PBEsol on HSE06 geometries predicts that Li on Ga's site in wurtzite GaN in P63mc (charge 0, spin 1, about Cs symmetry, nucleus: Ga with 4 N at 1.89 to 1.97 Å, 3.86 Å from the atom with the most spin, mean of 2 alike) (remark: the isotropic part lacks core polarization) has an isotropic hf interaction constant a of ⁶⁹Ga of -11.1 MHz and a ⁶⁹Ga anisotropic hyperfine parameter b (A∥ = a + 2b) of 0.28 MHz.